First-principles data

We ran r2SCAN+D3(BJ)-ATM on a monoclinic TiSi3C4(010) slab (Cm, monoclinic) (slab thickness = 6.3 Å) and found that its conduction band minimum below the vacuum level is 3.58 eV. We ran DFT-r2SCAN on a neutral Hg vacancy (site 3 of 3) in monoclinic CdHg3ZnS5 (Cm, monoclinic) (30-atom host supercell, chemical potentials taken from the elemental phases) and found that its defect formation enthalpy ΔH_f is 2.70 eV. We ran DFT-HSE06 on a neutral Zr interstitial in hexagonal Zr3TiWSi3 (P-6c2, hexagonal) (32-atom host supercell, chemical potentials taken from the elemental phases) (remark: doubtful: it includes the strain energy of another functional's geometry) and found that its defect formation enthalpy ΔH_f is 4.19 eV. We ran DFT-HSE06 on a neutral Sc vacancy (next to 2 C, 2 N and 2 O) in tetragonal Sc4CNO2 (I4/mmm, tetragonal) (40-atom host supercell, chemical potentials taken from the elemental phases) (remark: doubtful: it includes the strain energy of another functional's geometry) and found that its defect formation enthalpy ΔH_f is 5.04 eV. When an atomically thin sheet of hexagonal SnZnTe2 (P63mc, hexagonal) (1 ML) is calculated with r2SCAN+D3(BJ) (remark: doubtful), the E_vac − E_VBM is 5.89 eV. We ran GAM on a monoclinic AgBi2F8(110) slab (C2/m, monoclinic) (slab thickness = 7.0 Å) and found that its DOS within ~0.2 eV of E_F is 0.408 states/eV per atom. We ran DFT-r2SCAN on a tetragonal CoCu5Al(100) slab (I4mm, tetragonal) (slab thickness = 5.2 Å) (remark: doubtful: the cells may differ in a second way, such as a distortion that only some of them made, so their differences needn't come from the stated change) and found that its DOS within ~0.2 eV of E_F is 0.489 states/eV per atom, its electron spin polarization in an energy window around E_F is -16.42 % and its largest single-site spin moment (m_max) is 1.988 Bohr magnetons. We ran DFT-PBEsol on a neutral Cr-on-Pt antisite (next to 4 Cr and 8 Pt) in tetragonal CrPt6Au (P4/mmm, tetragonal) (32-atom host supercell) (remark: doubtful) and found that its DOS within ~0.4 eV of E_F is 0.991 states/eV per atom, its electron spin polarization in an energy window around E_F is 25.11 %, its total magnetization of the cell is 5.673 Bohr magnetons and its largest single-site spin moment (m_max) is 2.165 Bohr magnetons. We ran r2SCAN+rVV10 on a 3R-AgAlO2(10-10) slab (slab thickness = 5.0 Å) (remark: doubtful: it includes the strain energy of another functional's geometry) and found that its surface energy per unit area is 1.95 J m-2. When a hexagonal RhSn(10-10) slab (P63/mmc, hexagonal) (slab thickness = 10.1 Å) is calculated with DFT-HSE06 (remark: doubtful), the DOS within ~0.2 eV of E_F is 0.253 states/eV per atom. We ran PET-MAD-S 1.6 (machine-learned potential) on Ta4Pt (P-1) and found that its Hill shear modulus is 78.17 GPa, its modulus of elasticity (Hill average) is 204.7 GPa, its polycrystalline Poisson's ratio ν (Hill average) is 0.310, its longitudinal sound speed in the polycrystalline material is 4.018 km/s, its polycrystalline shear wave velocity is 2.110 km/s and its Debye temperature Θ_D from the average sound velocity is 271.2 K. When a neutral S vacancy (site 1 of 8) in trigonal Ta2WVS8 (P3m1, trigonal) (36-atom host supercell) is calculated with r2SCAN+D3(BJ), the DOS within ~0.4 eV of E_F is 0.351 states/eV per atom, the electron spin polarization in an energy window around E_F is -1.03 %, the total magnetization of the cell is 3.099 Bohr magnetons and the largest single-site spin moment (m_max) is 1.075 Bohr magnetons. When monoclinic SrY3Au4Al4 (Pm, monoclinic) is calculated with MACE-MPA-0 (machine-learned potential), the enthalpy of formation is -0.74 eV atom⁻¹. We ran DFT-HSE06 on a tetragonal Co3PdNi2(101) slab (P4/mmm, tetragonal) (slab thickness = 7.3 Å) and found that its total magnetic moment per atom is 1.35 μB/atom. We ran HISS on monoclinic Y2RhSn (P21/m, monoclinic) and found that its computed band-gap energy is 0.00 eV. When rhombohedral Ba2ZnAl (R3m, rhombohedral) is calculated with PET-MAD-S 1.6 (machine-learned potential), the compression modulus is 10 GPa. When a monoclinic W7Mo5(100) slab (C2/m, monoclinic) (slab thickness = 13.3 Å) is calculated with DFT-PBEsol, the WF is 4.74 eV. When monoclinic Sc4Te3Se3 (C2, monoclinic) is calculated with DFT-PBEsol, the V/N is 26.2 Å³ per atom. We ran HSE12 on orthorhombic Mn4PdNi5 (Pmmm, orthorhombic) (remark: doubtful: it relaxed to a cell whose proportions differ from the given one's by over 8%) and found that its DOS within ~0.4 eV of E_F is 0.170 states/eV per atom, its electron spin polarization in an energy window around E_F is 30.02 % and its largest single-site spin moment (m_max) is 4.152 Bohr magnetons. When an atomically thin sheet of monoclinic NaAlP2Se6 (C2, monoclinic) (2L) is calculated with r2SCAN+D3(BJ), the E_vac − E_VBM is 6.33 eV. We ran r2SCAN+rVV10 on Mn substituting for Rh in RhTaO4 (P2/c) (1 in 4) and found that its total magnetization of the cell is 4 Bohr magnetons and its largest single-site spin moment (m_max) is 3.525 Bohr magnetons. When the (100) surface of Hf2CN (P4/nmm) (9.7 Å film) is calculated with DFT-r2SCAN, the mean nearest-neighbour distance is 2.199 Å, the slab thickness between the outermost nuclei is 8.022 Å and the shortest interatomic contact is 2.098 Å. When a hexagonal Ti2NiAl3(10-10) slab (P63/mmc, hexagonal) (slab thickness = 8.8 Å) is calculated with HSE12s (remark: doubtful), the WF is 4.01 eV. When orthorhombic CoRuNi2Si2 (Pmn21, orthorhombic) is calculated with DFT-r2SCAN, the V/N is 11.5 Å³ per atom.